one-shot HSE06 on r2SCAN+rVV10 orbitals and geometries predicts that a free-standing (010) film of 6 cation layers cut from polar orthorhombic (Pca21) ZrO2 (polar axis c, with 1 HF taken up on each face per 27 Å² cell) (remark: not checked against measurements; the bare film is only metastable) has a [E(slab + n HF) − E(bare slab) − n E(HF)]/n of -2.175 eV.

r2SCAN ΔSCF on r2SCAN+rVV10 geometries predicts that an F atom (in C4F5; bonded to C; F-C 1.31 Å; one of 2 alike) of reacted hexafluorobutadiene (split into F (on Hf) and C4F5 (on O)) on hydroxylated monoclinic HfO2(-111) slab carrying 2.3 terminal OH groups, 2.3 bridging OH groups and 2.3 H2O molecules per square nanometer of surface (coverage 0.76 per nm²) (remark: not checked against measurements; other products may be lower) has a ΔBE F 1s vs. gaseous C4F6 reference (F bonded to C, r(F–C) 1.31 Å) of -1.78 eV, an initial-state part of the F 1s shift (relative to F bonded to C in gaseous C4F6, F-C 1.31 Å) of -0.88 eV and a final-state (screening) part of the F 1s shift (relative to F bonded to C in gaseous C4F6, F-C 1.31 Å) of -0.90 eV.

DFT-HSE06 predicts that the hydrogen interstitial complexed with a hafnium atom occupying an aluminum lattice site in wurtzite aluminum nitride (charge +1, spin 1/2, about Cs symmetry, nucleus: Al with 4 N at 1.88 to 1.90 Å, 3.63 Å from the atom with the most spin) (remark: this charge is never the stable one; the isotropic part lacks core polarization) has a ²⁷Al principal hyperfine constant Aii (smallest in magnitude) of 6.95 MHz, a ²⁷Al principal hyperfine constant Aii (middle in magnitude) of 7.31 MHz and a largest-magnitude principal component of A(²⁷Al) of 9.56 MHz.

ωB97M-V/SMD//B3LYP-D4 with 12 explicit outer waters gives the aqueous equilibrium [Ca(C3H2O4)(H2O)7] ⇌ [Ca(C3H2O4)(OH)(H2O)5]⁻ + H2O + H⁺ (ligand, in any protonation state: malonate) (remark: this method missed its lab check; the method's mean absolute error on like measurements is 1.6 log units) a dissociation constant (pKa, 25 °C) of 13.0 and a standard Gibbs free energy change for the reaction at 25 °C of 74.0 kJ mol⁻¹.

DFT-PBEsol predicts that magnesium as a solute on the (111) face of copper (Cu) (#225) (unreconstructed, with the A step (close-packed, with a square microfacet), on the vicinal (557) surface with terraces 12.4 Å wide, one Mg per 7.6 Å of step, with Mg in place of a top-layer Cu atom in the terrace's middle) has a height h above the ideal (unrelaxed) terrace of 0.50 Å and a nearest Mg–Cu separation of 2.61 Å.

harmonic transition-state theory on RPBE//rev-vdW-DF2 gives HCl(ads) → Cl(ads) + H(ads) on Mo3Si(110) (Si termination) with 8.9 Cl nm⁻² preadsorbed (1.35 nm² cell) (remark: the layer rearranges into a higher form than its reference, and a lower one may exist) a base-10 logarithm of the forward reaction rate constant in s⁻¹ at 200 °C of -8.9, a base-10 logarithm of the forward reaction rate constant in s⁻¹ at 300 °C of -5.4, a base-10 logarithm of the forward reaction rate constant in s⁻¹ at 400 °C of -2.9, a 300 °C reverse rate constant per site at unit coverages, log10(k/s⁻¹) of 3.7 and a log10 of the reactive sticking coefficient at 300 °C, neglecting site blocking by the layer of -19.6.

DFT-r2SCAN gives an O atom (bonded to 2 In, 1 Ga and 1 Zn; 3.59 Å from the defect) (the higher in shift of 2 such) at an O vacancy holding two H (charge +2; as one H on metal and a hydroxyl; the missing O was bonded to 1 In and 2 Ga; nearest metals Ga at 1.9 Å, In at 2.1 Å, Ga at 2.5 Å, In at 3.1 Å and Ga at 3.5 Å) in amorphous In-Ga-Zn oxide (In:Ga:Zn = 2:3:1) (remark: not checked against measurements; a learned potential made the glass; without the cell's charged background, about 0.2 eV higher per unit of positive charge; with the core hole its sign may differ) an initial-state contribution to the O 1s binding energy shift from the average over O atoms in the defect-free film of 0.76 eV and a ΔEB(O 1s, initial state) with respect to the same site in the defect-free cell of 0.91 eV.

RPBE predicts that Ti diffusion along the Σ11 (332)[1-10] symmetric tilt grain boundary in bcc Mo (remark: the same calculation in r2SCAN missed its lab check) has a segregation energy referenced to the solute's lowest-energy site in bulk Mo (negative values favor segregation) of 0.09 eV.